Simulation summary

Crystal; Symmetry; Theory; Phonon free energy F_ph(50 K) [meV atom⁻¹]; Phonon free energy F_ph(100 K) [meV atom⁻¹]; Phonon free energy F_ph(200 K) [meV atom⁻¹]; Phonon free energy F_ph(298 K) [meV atom⁻¹]; Phonon free energy F_ph(600 K) [meV atom⁻¹]; Phonon free energy F_ph(1000 K) [meV atom⁻¹]
monoclinic Ga₄SnS₇; Pc; DFT-r2SCAN; 40; 36; 19; -8; -131; -352
monoclinic ordered ZnSnSb₀.₅P₁.₅; C2; r²SCAN+rVV10; 36; 32; 13; -16; -145; -376
pyrochlore In₂Si₂O₇; -; DFT-r2SCAN; 84; 82; 76; 63; -8; -154
orthorhombic Ag₂HfS₃; Cmce; DFT-r2SCAN; 29; 22; -2; -37; -186; -444
orthorhombic SrAlH₅; Pbcm; DFT-r2SCAN; 148; 146; 140; 131; 78; -34
BaCu2SiSeS3; P1; DFT-r2SCAN; 36; 31; 10; -21; -157; -395
tetragonal Ni₃Cu; P4/mmm; DFT-r2SCAN; 38; 36; 23; -1; -115; -326
trigonal Ba₅Pt₂O₉; P321; DFT-r2SCAN; 49; 46; 31; 7; -105; -311
Sr3SmRhO6; R-3c; DFT-r2SCAN; 52; 50; 39; 19; -82; -272
monoclinic MgCoO₂; P2₁/m; r²SCAN+U; 65; 64; 58; 44; -35; -196
K2NiF4-type Rb2MgF4; I4/mmm; DFT-r2SCAN; 41; 38; 22; -3; -122; -338
tetragonal Zr₂Ni₂AlSb; I4̄2d; DFT-r2SCAN; 37; 34; 20; -5; -123; -340
monoclinic BiMnO(PO₄); P2₁/c; r²SCAN+U; 75; 73; 62; 44; -45; -218
Pd2Si; Pnma; DFT-r2SCAN; 35; 31; 13; -15; -143; -373
brushite CaHPO₄·2H₂O; -; r²SCAN+rVV10; 171; 170; 164; 153; 93; -30
monoclinic AuAsO₄; C2/c; DFT-r2SCAN; 74; 72; 61; 43; -45; -216
tetragonal B₂SeS₂; I4₁md; DFT-r2SCAN; 75; 74; 66; 51; -28; -187
rhombohedral Cs₃Ho₂Br₉; R3̄c; r²SCAN+rVV10; 14; 3; -32; -80; -271; -584
Ca2(CO3)F2; Pbcn; DFT-r2SCAN; 81; 79; 69; 52; -36; -204
monoclinic GaC₄N₂H₄Cl₃; C2/c; r²SCAN+rVV10; 164; 162; 152; 138; 69; -64
hexagonal close-packed Al; -; DFT-r2SCAN; 41; 40; 27; 5; -104; -308
orthorhombic ordered Mg₀.₂₅Cd₀.₅Zn₀.₂₅O; Imma; DFT-r2SCAN; 50; 48; 37; 17; -85; -277
BiCdSe2Br; Pnma; r²SCAN+rVV10; 18; 10; -19; -61; -233; -520
trigonal InCrTeO₆; P3̄1c; r²SCAN+U; 76; 75; 68; 54; -21; -174